Computed values

Compound; Space group; System; Method; Surface energy σ [J/m²]
CdSe; Fm-3m; (001) surface, 14.3 Å film; PET-OMAD-S (machine-learned potential); 0.30